Simulation summary

Task: estimate the RPBE on r²SCAN+rVV10 geometries result for a hexagonal wurtzite Zn0.67Mg0.33O(0001) slab between the Nb-terminated (111) surfaces of two NbN electrodes shorted together (8 cation planes across the film, ordered cation sublattice with zigzag chains of the minority species, film's in-plane lattice imposed on NaCl-type NbN, no domain walls) (remark: the same calculation in HSE06 missed its lab check; an interface reacted; carriers spilled into the film in r2SCAN+rVV10, so barriers and fields reflect a pinned band edge, not the interface).
Answer: electron injection barrier at the electrode from which the polarization points away -0.12 eV, n-type SBH (polarization into the interface) -0.80 eV, φBp at the interface where P points from the electrode into the film 1.98 eV and hole Schottky barrier height with polarization pointing toward the interface 2.65 eV

Q: What does LAK on r²SCAN geometries give for a Zn atom (bonded to 3 O; to 4 O without the defect; 3.83 Å from the defect) at an O vacancy (charge 0; the missing O was bonded to 1 In and 2 Zn; nearest metals Zn at 1.6 Å, In at 1.8 Å, Zn at 2.1 Å, Zn at 3.8 Å and In at 4.0 Å) in underdense amorphous InGaZnO4 of density 5.24 g/cm³ (remark: such values missed their lab check; a learned potential made the glass)?
A: The QCC C_Q for Zn-67 is 55.3 MHz.

Task: estimate the TASK result for interstitial H near the interface of nitrided SiO2 on the polar faces of 4H-SiC (3.5 Å into the amorphous SiO2 from interface 1, the Si face, (0001), of 4H-SiC against nitrided SiO2, bonded to 1 O at charge +1, bonded to 1 Si at charge -1) (remark: one site in one model; a metastable level in HSE06; the same calculation in HSE06 missed its lab check).
Answer: thermodynamic charge-state transition energy (0/-1) measured from the valence band top of 4H-SiC 1.26 eV

Task: estimate the DD-PBE0 on HSE06 geometries result for the S–vacancy pair in elemental silicon (charge -1, spin 1/2, about Cs symmetry, nucleus: Si with 4 Si at 2.36 to 2.38 Å, 6.24 Å from the atom with the most spin, mean of 2 alike) (remark: sensitive to the k-mesh; rough, as it's sensitive to the k-mesh; the isotropic part lacks core polarization).
Answer: ²⁹Si a_iso -14.5 MHz and silicon-29 dipolar hyperfine coupling constant (A∥ − A_iso)/2 -1.88 MHz

Task: estimate the rev-vdW-DF2 result for AlH3Cl adsorbed on θ-CuAl2(001) with Al termination.
Answer: shortest Al–Cu bond length between adsorbate and surface 2.48 angstrom, minimum Al(ads)-Al(surf) bond distance 2.73 angstrom, shortest Cl–Al bond length between adsorbate and surface 2.53 angstrom, shortest H–Al bond length between adsorbate and surface 1.76 angstrom, d_Al–Cl of the adsorbed species 2.28 angstrom and length of the longest Al-H bond within the adsorbed species 1.77 angstrom

Task: estimate the one-shot HSE06 on r²SCAN+rVV10 orbitals and geometries result for an M-phase (P21/c) ZrO2 (-101) film with 6 layers of metal ions and vacuum on both sides (bare surfaces) (remark: not checked against measurements).
Answer: surface energy σ (mean of both faces) 1.31 J/m2 and ΔE_tot w.r.t. the bulk P21/c phase 483.1 meV per cation

Task: estimate the r²SCAN on r²SCAN+rVV10 geometries result for a C atom (bonded to 3 H and Si; one of 3 alike) of gaseous methoxytrimethylsilane (SiMe3(OMe)) (molecule in vacuo).
Answer: Bader charge on C in the ground state -0.69 e, Bader charge on core-ionised C, counting the hole's positive charge -1.38 e and spread of initial-state C 1s binding-energy shifts over like sites (maximum minus minimum) 0.06 eV

Q: What does r2SCAN meta-GGA give for an interstitial O2 molecule in amorphous Ga-Zn oxide (Ga:Zn = 2:1) (charge -2, as a peroxide ion, with O bonded to Ga at 2.10 Å, Ga at 2.18 Å, and O bonded to Zn at 1.96 Å, Zn at 1.98 Å) (remark: a learned potential made the glass)?
A: The r(O–O) is 1.481 angstrom, the highest defect-mode frequency in the harmonic, fixed-host approximation is 858 cm-1 and the mean Bader charge on those oxygen atoms is -0.72 e.

Task: estimate the harmonic transition-state theory on rev-vdW-DF2 result for the reaction Pt(CH3)2(cod)* → Pt(CH2)(CH3)(cod)* + H* on Si-terminated PtSi(011) (axes b < a < c) (cod: 1,5-cyclooctadiene) (remark: this method missed its lab check on barriers; it probably has a faster way to split).
Answer: decadic logarithm of the forward rate coefficient in s⁻¹ at 200 °C 0.9, decadic logarithm of the forward rate coefficient in s⁻¹ at 300 °C 3.0, decadic logarithm of the forward rate coefficient in s⁻¹ at 400 °C 4.5, log10 of the reverse reaction rate per site in s⁻¹ at unit coverages and 300 °C -3.9 and log10 of the reactive sticking coefficient at 300 °C 0.0

Task: estimate the r²SCAN+rVV10 result for the reaction O-H* + HfCl4 → O-HfCl3* + HCl at a full inhibitor layer of acetylacetone (enol) (bound by Hacac + OH* → C5H7O2* + H2O; 2.0 per nm²), less one molecule per cell, on amorphous TiO2 with 4.1 OH per nm² (1.46 nm² cell) (remark: one patch of a glass that a learned potential made).
Answer: partial charge of the reacting H atom at the transition state from Bader analysis 0.56 e, partial charge of the reacting Hf atom at the transition state from Bader analysis 2.58 e and partial charge of the reacting Cl atom at the transition state from Bader analysis -0.67 e

Task: estimate the r²SCAN on HSE06 geometries result for a vacancy of N next to interstitial H in beta-Si3N4 (P63/m) (charge +1, spin 1/2, on the N site with 3 Si at a mean 1.73 Å, about Cs symmetry, nucleus: Si with 3 N at 1.71 to 1.73 Å, with the most spin) (remark: this charge is never the stable one; the isotropic part lacks core polarization).
Answer: ²⁹Si a_iso -359 MHz and silicon-29 dipolar hyperfine coupling constant (A∥ − A_iso)/2 -26.5 MHz

Task: estimate the r²SCAN on HSE06 geometries result for P on Ge's site next to a vacancy of Si in zinc-blende SiGe (F-43m) (an ordered alloy, charge 0, spin 1/2, about Cs symmetry, nucleus: Ge with 3 Si at 2.40 Å, with the most spin) (remark: the isotropic part lacks core polarization).
Answer: isotropic ⁷³Ge hyperfine constant -156 MHz and ⁷³Ge dipolar hyperfine constant T (A∥ = a_iso + 2T) -20.1 MHz

Task: estimate the HSE06 hybrid DFT result for a substitutional Re impurity at the Al site in corundum (aluminium oxide).
Answer: lowest thermodynamically stable charge state -2 e

Task: estimate the a collision-limit estimate on ωB97M(2)//PBE0-D3(BJ) with Lindemann falloff result for the gas-phase reaction AlH2(CH3) → AlH2 + CH3 (remark: not checked against measurements).
Answer: log10(k_max / s⁻¹) at 300 °C in 100 Pa N2, with k_max an upper bound on the rate constant -15.2

Q: What does transition-state theory on r²SCAN+rVV10 give for the reaction Mo(NtBu)2(NMe2)2 → Mo(NtBu)(NMe2)2* + NtBu* (Mo(NtBu)2(NMe2)2 = bis(tert-butylimido)bis(dimethylamido)molybdenum) at a full inhibitor layer of (dimethylamino)trimethylsilane (bound by SiMe3(NMe2) → SiC5H14N* + ½ H2; 2.0 per nm²), less one molecule per cell, on clean molybdenum (110) surface (1.54 nm² slab cell, gas phase at 10 Pa) (remark: not checked against measurements; the inhibitors move aside, over an unknown barrier; the product can fall back, so it assumes a further step that takes 1 s; with estimated vibrations)?
A: The log₁₀ of the net reaction rate per surface site (s⁻¹) at 150 °C, side reactions ignored is 1.5, the log₁₀ of the net reaction rate per surface site (s⁻¹) at 250 °C, side reactions ignored is 1.2 and the log₁₀ of the net reaction rate per surface site (s⁻¹) at 350 °C, side reactions ignored is 1.0.

Task: estimate the ωB97X-D3(BJ) result for gaseous SnF2Cl2 (name: dichlorodifluorotin).
Answer: Sn partial atomic charge (Hirshfeld) 0.75 e, Hirshfeld charge on each F atom -0.26 e and Hirshfeld charge on each Cl atom -0.11 e

Q: What does transition-state theory on RPBE//r²SCAN+rVV10 give for the reaction MoO2Cl2 → MoO2Cl* + Cl* (dissociative adsorption) on bare monoclinic WO3(001) (1.08 nm² cell) (remark: r2SCAN+rVV10 missed its lab check on barriers)?
A: The log₁₀ of the rate of crossing the barrier from the gas, per free site, in s⁻¹, at p = 1 Torr and T = 100 °C is -17.5, the log₁₀ of the rate of crossing the barrier from the gas, per free site, in s⁻¹, at p = 1 Torr and T = 200 °C is -14.1, the log₁₀ of the rate of crossing the barrier from the gas, per free site, in s⁻¹, at p = 1 Torr and T = 300 °C is -11.8 and the log₁₀ of the rate of crossing the barrier from the gas, per free site, in s⁻¹, at p = 1 Torr and T = 400 °C is -10.1.

Task: estimate the ωB97M-V/SMD//B3LYP-D4 result for the first transition state for cleavage of the Hf–O bond in the HfO2 cluster model Hf(OH)3-OHf(OH)3 by HF2⁻ in aqueous solution (2 further explicit waters, etchant at 1 mol/L, a path on which the metal first binds the new group; at this point: Hf-F forms).
Answer: Wiberg index of the scissile Hf–O bond to the leaving group 0.92, IAO partial charge of the central Hf 1.78 e, charge of the departing O atom in the intrinsic atomic orbital basis -0.87 e and WBI(Hf–F, forming) 0.08

Q: What does DFT (PBEsol) give for substitutional Te in diamond (carbon) (in the q = +2 charge state) (remark: from a small supercell, whose images affect the defect strongly)?
A: The Te–C distance to the 4 nearest C neighbors is 1.87 angstrom and the spring constant along the Te–C axis for each of the 4 nearest C atoms is 33.4 eV/Å².

Task: estimate the ωB97M-V without VV10//ωB97X-D3(BJ) result for gaseous SiCpMe2 (name: (cyclopentadienyl)dimethylsilicon) (remark: not checked against measurements).
Answer: isotropic static electronic polarizability 17.0 Å3

Q: What does transition-state theory on ωB97M(2)//PBE0-D3(BJ) give for the gas-phase reaction Ti(nPr)(NMe2)3 → TiH(NMe2)3 + propene (remark: not checked against measurements)?
A: The decadic logarithm of k∞ in s⁻¹ at a temperature of 200 °C is -3.3, the decadic logarithm of k∞ in s⁻¹ at a temperature of 300 °C is -0.4 and the decadic logarithm of k∞ in s⁻¹ at a temperature of 400 °C is 1.6.

Q: What does transition-state theory on r²SCAN+rVV10 give for MoCl5 adsorbed on a full inhibitor layer of aniline (bound by aniline + OH* → C6H6N* + H2O; 4.2 per nm²) on OH-terminated amorphous HfO2 (6.7 OH nm⁻²) (1.19 nm² slab cell, gas phase at 10 Pa) (remark: not checked against measurements; one patch of a glass that a learned potential made; the adsorbed precursor is ionized, so this holds only at about one per cell; with estimated vibrations)?
A: The log10 of the fractional coverage of physisorbed or chemisorbed intact molecules in equilibrium with the gas at 400 °C, not counting reactions is -6.5.

Q: What does r2SCAN meta-GGA give for the (100) face of niobium(IV) carbide (Fm-3m) (slab thickness 15.7 Å, 1×1 surface unit cell, geometry optimized, interplanar distance at the cut 2.24 Å, mixed Nb/C termination on both faces, uppermost C atom)?
A: The outward relaxation relative to the bulk-terminated position is 0.01 angstrom, the lateral displacement relative to the bulk-terminated position is 0.00 angstrom, the QTAIM atomic charge is -1.71 e and the nearest C–Nb separation is 2.248 angstrom.

Task: estimate the r²SCAN ΔSCF result for an Al atom (bonded to 2 O at 1.80 to 1.85 Å, 3 W at 2.61 to 3.24 Å and 1 Al at 2.81 Å; 2.1 Å into the amorphous Al2O3 from the electrode's outer plane) in a stack of amorphous Al2O3 between W(110) electrodes (remark: atoms' shifts narrowly missed their lab check; one small model of the interface; the stack has a lower, rebuilt form; the shift's zero is unsure by a few tenths of an eV; the frozen core made Al's shifts 12% off in test molecules).
Answer: EB − ⟨EB⟩ for Al 2p (average taken in amorphous Al2O3, 3–5.5 Å from the metal) -2.30 eV